Computed values

## InF3(s) in R-3c, etch reaction InF3(s) + 2 PMe3(g) → InF3(PMe3)2(g)
r2SCAN+rVV10 results
energy of the overall reaction per atom removed: 0.81 eV

## fluorinated anatase TiO2(101) (10.3 F nm⁻²), reaction Ti* + 4 F* + 3 Hacac(g) → Ti vacancy + TiF(acac)3(g) + 3 HF(g) at a top Ti atom (originally bonded to 4 O and 2 F), simulation cell with a 1.16 nm² cross-section parallel to the surface
RPBE//r2SCAN+rVV10 results
remark: r2SCAN+rVV10 missed its lab check on which materials etch
energy of the overall reaction per atom removed: 3.18 eV

## NiCl2(10-14) with a single NiCl2 unit added, reaction Ni* + 2 Cl* + 2 Hacac(g) → Ni(acac)2(g) + 2 HCl(g) at the added Ni atom (originally bonded to 4 Cl), simulation cell with a 1.44 nm² cross-section parallel to the surface
rev-vdW-DF2//r2SCAN+rVV10 results
remark: r2SCAN+rVV10 missed its lab check on which materials etch; another spin state is close in energy; its electronic state is in doubt
energy of the overall reaction per atom removed: 0.17 eV

## bulk Rh in Fm-3m, etch reaction Rh(s) + 3 Hhfac(g) → Rh(hfac)3(g) + 1.5 H2(g)
rev-vdW-DF2//r2SCAN+rVV10 results
remark: only r2SCAN+rVV10 has a lab check's verdict
energy of the overall reaction per atom removed: 0.48 eV

## fluorinated monoclinic HfO2(-111), with 18.3 F per nm², reaction Hf* + 4 F* + Al(CH3)3(g) → Hf vacancy + HfF3(CH3)(g) + AlF(CH3)2(g) at a top Hf atom (originally bonded to already come out onto the surface, 6.3 Å from its site, and has 6 F), in a rebuilt form of the surface, 1.31 nm² cell
rev-vdW-DF2//r2SCAN+rVV10 results
remark: r2SCAN+rVV10 missed its lab check on which materials etch; the surface has many rebuilt forms, and lower ones may exist; the surface is metastable, as it has a lower form
energy of the overall reaction per atom removed: 2.35 eV

## 5-coordinate surface site on α-AlF3(01-12), reaction Al* + 3 F* + 2 Hhfac(g) → Al vacancy + AlF(hfac)2(g) + 2 HF(g) at a top Al atom (originally bonded to 5 F), simulation cell with a 1.92 nm² cross-section parallel to the surface
HSE06-D3(BJ)//r2SCAN+rVV10 results
remark: r2SCAN+rVV10 missed its lab check on which materials etch
energy of the overall reaction per atom removed: 4.19 eV

## β-ZrF4 (-111) surface, reaction Zr* + 4 F* + TMEDA(g) → Zr vacancy + ZrF4(TMEDA)(g) (TMEDA = tetramethylethylenediamine) at a top Zr atom (originally bonded to 6 F), simulation cell with a 1.80 nm² cross-section parallel to the surface
rev-vdW-DF2//r2SCAN+rVV10 results
remark: not checked against measurements
energy of the overall reaction per atom removed: 0.26 eV

## fluorinated β-Ga2O3(010) with 11.6 F/nm², reaction Ga* + 3 F* + 2 Si(CH3)3(OCH3)(g) → Ga vacancy + GaF(OCH3)2(g) + 2 SiF(CH3)3(g) at a top Ga atom (originally bonded to 3 F and 2 O), simulation cell with a 1.37 nm² cross-section parallel to the surface
RPBE//r2SCAN+rVV10 results
remark: r2SCAN+rVV10 missed its lab check on which materials etch; the surface is metastable, as it has a lower form
energy of the overall reaction per atom removed: 1.55 eV

## amorphous Al2O3 with 7.2 F per nm², reaction Al* + 3 F* + 2 CO(g) → Al vacancy + AlF3(CO)2(g) at a top Al atom (originally bonded to 2 O and 2 F), 1.11 nm² cell
rev-vdW-DF2//r2SCAN+rVV10 results
remark: not checked against measurements; one patch of a glass that a learned potential made; the surface is metastable, as it has a lower form
energy of the overall reaction per atom removed: 1.78 eV

## β-ZrF4 (100) surface, reaction Zr* + 4 F* + 2 CH3OH(g) → Zr vacancy + ZrF2(OCH3)2(g) + 2 HF(g) at a top Zr atom (originally bonded to 6 F), simulation cell with a 1.54 nm² cross-section parallel to the surface
rev-vdW-DF2//r2SCAN+rVV10 results
remark: r2SCAN+rVV10 missed its lab check on which materials etch
energy of the overall reaction per atom removed: 3.33 eV

## fluorinated m-ZrO2(-111) with 18.0 F/nm², reaction Zr* + 4 F* + CO(g) → Zr vacancy + ZrF4(CO)(g) at a top Zr atom (originally bonded to already come out onto the surface, 6.4 Å from its site, and has 6 F), with surface reconstruction, 1.33 nm² surface cell
RPBE//r2SCAN+rVV10 results
remark: not checked against measurements; the surface has many rebuilt forms, and lower ones may exist; the surface is metastable, as it has a lower form
energy of the overall reaction per atom removed: 0.80 eV

## bulk CoCl2 in R-3m, etch reaction CoCl2(s) + THF(g) → CoCl2(THF)(g)
HSE06-D3(BJ)//r2SCAN+rVV10 results
remark: only r2SCAN+rVV10 has a lab check's verdict
energy of the overall reaction per atom removed: 1.36 eV

## fluorinated m-HfO2(-111) with 18.3 F/nm², reaction Hf* + 4 F* + 4 CH3OH(g) → Hf vacancy + Hf(OCH3)4(g) + 4 HF(g) at a top Hf atom (originally bonded to already come out onto the surface, 6.3 Å from its site, and has 6 F), with surface reconstruction, 1.31 nm² surface cell
RPBE//r2SCAN+rVV10 results
remark: r2SCAN+rVV10 missed its lab check on which materials etch; the surface has many rebuilt forms, and lower ones may exist; the surface is metastable, as it has a lower form
energy of the overall reaction per atom removed: 3.14 eV

## fluorinated ZnO(10-10) in the wurtzite structure, 11.9×10¹⁴ F/cm², reaction Zn* + 2 F* + 2 NH3(g) → Zn vacancy + Zn(NH2)2(g) + 2 HF(g) at a top Zn atom (originally bonded to 4 F and 1 O), simulation cell with a 1.34 nm² cross-section parallel to the surface
RPBE//r2SCAN+rVV10 results
remark: r2SCAN+rVV10 missed its lab check on which materials etch; the surface is metastable, as it has a lower form
energy of the overall reaction per atom removed: 2.50 eV

## (100) crystal face of the δ form of ZnCl2, reaction Zn* + 2 Cl* + 2 CH3CN(g) → Zn vacancy + ZnCl2(CH3CN)2(g) at a top Zn atom (originally bonded to 4 Cl), simulation cell with a 1.82 nm² cross-section parallel to the surface
HSE06-D3(BJ)//r2SCAN+rVV10 results
remark: not checked against measurements
energy of the overall reaction per atom removed: 1.49 eV

## bulk GaF3 in R-3c, etch reaction GaF3(s) + 2 pyridine(g) → GaF3(py)2(g) (py = pyridine)
r2SCAN+rVV10 results
energy of the overall reaction per atom removed: 0.13 eV